Simulation summary

crystal	symmetry	system	functional	remark	result
ionizing collision of an electron with a free IrHCl$_{2}$ molecule producing IrHCl + Cl⁺ + 2e	-	-	r²SCAN-D4//ωB97X-D3(BJ)	not checked against measurements	thermodynamic threshold (T = 0 K) 17.15 eV
the gas-phase dissociative electron attachment e⁻ + InMe3(OMe2) → InMe2(OMe2)⁻ (as loosely held pieces) + CH3	-	-	r²SCAN-D4//ωB97X-D3(BJ)	not checked against measurements	thermodynamic threshold (T = 0 K) 1.57 eV
gas-phase dissociation WCl5(SMe2)⁻ → WCl5⁻ + Me2S	-	-	ωB97M-V//ωB97X-D3(BJ)	not checked against measurements; far from the other functionals	dissociation energy (T = 0 K) 0.82 eV
OsAl	Pm-3m	Os vacancy	RPBE + dilute-defect thermodynamics	the same calculation in r2SCAN missed its lab check on diffusion in compounds; uses lower magnetic states in which it wasn't relaxed	effective formation energy at 300 °C in the stoichiometric crystal 1.34 eV; effective defect formation energy E$_{f}$,eff from the local Arrhenius slope of concentration at 300 °C, off-stoichiometric with 0.2 at.% excess Al 0.82 eV; effective defect formation energy E$_{f}$,eff from the local Arrhenius slope of concentration at 300 °C, off-stoichiometric with 0.2 at.% excess Os 1.85 eV
H-transfer step from adsorbed CH$_{2}$NH$_{2}$ to the Ir(111) surface, CH$_{2}$NH$_{2}$* → CH$_{2}$NH* + H*	-	-	rev-vdW-DF2	this method missed its lab check	E$_{a}$ from the adsorbed reactant 1.26 eV
SiCl$_{4}$ on hydroxyl-covered monoclinic ZrO$_{2}$ ($\bar{1}$11) with μ1-OH, bridging OH and H$_{2}$O densities of 2.3, 2.3 and 2.3 nm⁻², respectively	-	molecularly adsorbed at 0.75 per nm²	r²SCAN+rVV10	at best metastable, as a reacted form is lower in r2SCAN+rVV10; a bond of the surface opens	shortest Cl_ads–Zr_surf bond distance 2.65 Å; shortest Si_ads–O_surf bond distance 1.77 Å; shortest H···Cl hydrogen-bond distance (surface O-H donor) 2.03 Å; largest Δr(Si–Cl) upon adsorption 0.291 Å
amorphous In-Ga-Zn oxide (In:Ga:Zn = 3:1:2)	-	O atom (bonded to 3 In; 2.75 Å from the defect) at interstitial H (charge -1; as H on metal; nearest metals In at 1.8 Å, Zn at 1.8 Å, In at 2.8 Å, Zn at 2.8 Å and Zn at 3.0 Å)	LAK on r²SCAN geometries	such values missed their lab check; a learned potential made the glass; usually not the lowest form at this charge; includes a lasting rearrangement of the glass	C_Q(¹⁷O) 4.64 MHz
gas-phase dissociative ionization e⁻ + ZrCl4(OMe2) → ZrCl4 + Me2O⁺ + 2 e⁻	-	-	r²SCAN-D4//ωB97X-D3(BJ)	not checked against measurements	thermodynamic threshold (T = 0 K) 10.15 eV
gaseous RhO(OH)2	-	name: dihydroxooxorhodium	ωB97M-V//ωB97X-D3(BJ)	-	Rh 4d weight in the hole orbital created by vertical ionization 67 %; O 2p weight in the hole orbital created by vertical ionization 20 %; Rh 5s weight in the hole orbital created by vertical ionization 11 %; RMS radius of the vertically ionized orbital 1.3 Å
alpha-quartz SiO$_{2}$	P3$_{2}$21	P–As defect pair (P$_{\mathrm{Si}}$–As$_{\mathrm{Si}}$), charge +1, spin 1/2, about C1 symmetry, nucleus: O with 1 P at 1.53 Å and 1 Si at 1.66 Å, 4.32 Å from the atom with the most spin	HSE06	this charge is never the stable one	PAW-sphere p spin population of the atom 0.015 electrons
an isolated pair of neutral Ne and Lu atoms	-	lowest electronic state found, relative to the separate atoms	scalar-relativistic LDA	not checked against measurements	interaction energy at a separation of 0.6 Å 559.5 eV; interaction energy at a separation of 0.7 Å 314.6 eV; interaction energy at a separation of 0.8 Å 184.8 eV; interaction energy at a separation of 0.9 Å 114.4 eV; interaction energy at a separation of 1 Å 73.00 eV; interaction energy at a separation of 1.1 Å 47.31 eV
surface reaction CCHCHCHCCHCHC_ads → CCHCHCHC_ads + CHCHC_ads over Rh(111)	-	-	rev-vdW-DF2	not checked against measurements	reaction energy at infinite separation of the adsorbed species 0.22 eV
amorphous-phase InGaZnO$_{4}$	-	O atom (bonded to 1 In, 2 Ga and 1 Zn; 3.08 Å from the defect) at an O vacancy holding one H (charge +1; as H on metal; the missing O was bonded to 2 Ga and 1 Zn; nearest metals Ga at 1.8 Å, Zn at 1.8 Å, Ga at 2.9 Å, Zn at 3.8 Å and Ga at 3.9 Å)	r²SCAN	such values missed their lab check; a learned potential made the glass	C_Q(¹⁷O) 3.49 MHz; quadrupole asymmetry parameter η 0.51
a-In-Ga-O (cation ratio In:Ga = 3:1)	-	O atom (neighbours In at 2.10 Å (which has 5 O), In at 2.16 Å (5 O), In at 2.22 Å (6 O); 3.62 Å from the defect) at an O vacancy holding one H (charge -1; as H on metal; the missing O was bonded to 3 In and 1 Ga; nearest metals In at 2.0 Å, Ga at 2.1 Å, In at 2.5 Å, In at 3.3 Å and In at 3.6 Å)	HSE06 ΔSCF on r²SCAN geometries	not checked against measurements; a learned potential made the glass; it may ionize in a larger cell; metals trap two of the electrons, and in HSE06 such forms are almost never as stable as charge +1; includes a lasting rearrangement of the glass; without the cell's charged background, about 0.2 eV higher per unit of positive charge	O 1s core-level shift (CLS) from the mean O binding energy in the pristine film -0.33 eV
amorphous In-Ga-Zn-O (In:Ga:Zn = 2:2:1)	-	O atom (bonded to 1 In and 3 Ga at 1.86 to 2.29 Å), no defects, quench #1	HSE06 on r²SCAN geometries	such values missed their lab check; a learned potential made the glass	C_Q(¹⁷O) -1.74 MHz
surface decomposition of Ta(CH$_{3}$)$_{3}$Cl$_{2}$* to Ta(CH$_{3}$)$_{3}$Cl* + Cl* on the Al termination of Al$_{3}$Ta(110)	-	-	rev-vdW-DF2	-	transition-state Ta–Cl bond length for the bond being broken 3.30 Å; TS imaginary mode frequency with a frozen slab (absolute value) 56 1/cm; Bader charge on the adsorbate in the transition state (net) -0.84 e; ΔE$_{ZPE}$‡ for the forward reaction -0.03 eV
cleavage of hydrogen from surface-bound CH$_{3}$CH$_{2}$CH$_{3}$, with CH$_{3}$CHCH$_{3}$ and H both staying adsorbed, on C54-TiSi$_{2}$(111) terminated by silicon	-	-	harmonic transition-state theory on rev-vdW-DF2	this method missed its lab check on barriers	log10(k$_{f}$/s⁻¹) at 200 °C -2.6; log10(k$_{f}$/s⁻¹) at 300 °C -0.2; log10(k$_{f}$/s⁻¹) at 400 °C 1.5; log10 of the site-normalized backward rate constant in s⁻¹ at unit coverages, 300 °C 1.6; log10 of the reactive sticking probability at 300 °C -12.8
Mg-doped Σ3 (112)[1$\bar{1}$0] symmetric tilt grain boundary of fcc Al	-	areal solute density 1.28 atoms/nm²	RPBE	the same calculation in r2SCAN missed its lab check	impurity segregation energy at its preferred segregation site, relative to its preferred site in bulk aluminum (negative if bound) -0.21 eV
one absorbed water molecule (undissociated or split into a hydroxyl pair) in an amorphous oxide with cation ratio In:Ga:Zn = 5:1:3	-	void-adjacent site average	HSE06 (relaxed in HSE06)	a learned potential made the glass; not checked against measurements, and a related check on crystals missed	energy difference ΔE (two hydroxyls minus intact molecule) -0.88 eV
the gas-phase oxidative addition Ru(CO)4 + CH3OH → RuH(CH3O)(CO)4	-	-	PW6B95-D3(BJ)//ωB97X-D3(BJ)	the same calculation in ωB97M-V missed its lab check on transition metals' reaction enthalpies	ΔH$_{rxn}$ at 298 K -19.3 kJ/mol
amorphous In-Zn oxide (In:Zn = 2:1)	-	O atom (bonded to 3 In; 3.17 Å from the defect) at an O vacancy (charge 0; the missing O was bonded to 3 In; nearest metals In at 1.6 Å, In at 2.0 Å, In at 2.3 Å, In at 3.6 Å and In at 3.6 Å)	r²SCAN	such values missed their lab check; a learned potential made the glass; it may ionize in a larger cell	C_Q(¹⁷O) -3.76 MHz; quadrupole asymmetry parameter η 0.69
a-Al$_{2}$O$_{3}$ (7.2 OH/nm²)	-	MoCl5 adsorbed on a full inhibitor layer of isopropanol (bound by iPrOH + OH* → C3H7O* + H2O; 3.6 per nm²), less one molecule per cell,, supercell area of 1.11 nm²	optB88-vdW//r²SCAN+rVV10	not checked against measurements; one patch of a glass that a learned potential made; the slab has a lower form	adsorption energy of the intact molecule, negative when bound -1.11 eV
Ca-doped, O-deficient tetragonal HfO$_{2}$ (P42/nmc) with Ca on 9.38% of cation sites and compensating vacancies on 4.69% of O sites	-	cell and ions relaxed to zero stress, single Hf$_{29}$Ca$_{3}$O$_{61}$ SQS cell	HSE06	not checked against measurements; the tetragonal cell is distorted, and is tetragonal only on average; the cell is held, and may deform if free; nearer to cubic than to tetragonal	mean optical dielectric constant 4.27
P on Se's site in free-standing monolayer 1T-SnSe2	-	-	HSE06	such sites, shapes and spins missed their lab check	μ$_{spin}$, net, at charge 0 1 μB; nearest-neighbour P–Sn distance in charge state 0 2.58 Å; Bader (QTAIM) charge of the P atom, q = 0 -0.55 e; μ$_{spin}$, net, at charge -1 0.0 μB; nearest-neighbour P–Sn distance in charge state -1 2.56 Å; Bader (QTAIM) charge of the P atom, q = -1 -0.67 e
reaction H$_{2}$* + Cl* → HCl* + H* on Mo(110) precovered with 8.9 Cl per nm²	-	A = 1.12 nm²	r²SCAN+rVV10//rev-vdW-DF2	not checked against measurements; the layer rearranges into a higher form than its reference, and a lower one may exist	reaction energy at infinite separation of the adsorbed species 0.35 eV
the reaction SiFCH3* → SiCH3* + F* on Si-terminated Mo3Si(110)	-	-	RPBE//rev-vdW-DF2	-	E$_{a}$ from the adsorbed reactant 0.49 eV
CH$_{3}$N* ⟶ CH$_{2}$N* + H* at the Si-terminated (011) facet of PtSi (lattice constants b < a < c)	-	-	RPBE//rev-vdW-DF2	the surface itself rearranges	E$_{a}$ from the adsorbed reactant 0.54 eV
protonolysis reaction TaCl$_{5}$(g) + CH$_{3}$OH(g) → Ta(CH$_{3}$O)Cl$_{4}$(g) + HCl(g)	-	-	ωB97X-D3(BJ)	-	Ta–Cl interatomic distance for the bond that reacts in the first reactant 2.27 Å; Mayer bond index for the Ta-Cl bond that reacts in the first reactant 1.22; Hirshfeld charge of Ta in the first reactant 0.61 e; second reactant's reacting H–O bond length 0.96 Å; MBO of the reacting H–O bond in reactant 2 0.98
Σ3 (112)[1$\bar{1}$0] symmetric tilt CSL boundary in CsCl-type NiAl with Ni substituted by Sn	-	solute coverage of one atom per 0.80 nm²	GGA-PBEsol	not checked against measurements	Rice-Wang strengthening energy per solute atom (positive = strengthening, negative = embrittling), solute in its most stable site on either fracture surface -3.54 eV
Mo_6 cluster on the clean RuAl(110) surface	-	lowest-energy 2D structure, lying flat	GGA-PBEsol	-	shortest Mo-Mo distance in the cluster 2.31 Å; shortest bond length to surface Ru 2.36 Å; cluster charge by Bader (QTAIM) partitioning -0.14 e; net Hirshfeld spin moment of the cluster 0.0 μB; E$_{adh}$ (vs. isolated cluster at its as-adsorbed geometry, positive if bound) 20.42 eV
polar orthorhombic (Pca21) ZrO2 with Ca on 3.12% of the cation sites and compensating vacancies on 1.56% of the O sites	-	clamped to the polar phase's (111) plane at +2% biaxial strain, in its own lowest orientation, one quasi-random Zr31CaO63 cell	r²SCAN+rVV10	not checked against measurements	shortest cell edge in the pseudocubic setting 5.107 Å; intermediate axis length of the pseudocubic unit cell 5.132 Å; length of the longest pseudocubic cell edge 5.317 Å
wurtzite GaN	P63mc	interstitial Au	r²SCAN with HSE06 band edges	a lower state may be missing	zero-phonon line for hole capture in charge state 0 3.04 eV; reorganisation energy λ for hole capture by a centre of charge 0 1.33 eV; average phonon energy ⟨ħω⟩ for hole trapping at a defect of charge 0 40 meV; classical barrier ΔE$_{b}$ for non-radiative hole capture in the 0 charge state 0.55 eV; spectral width of the emission at T = 300 K (h⁺ capture, initial q = 0) 0.67 eV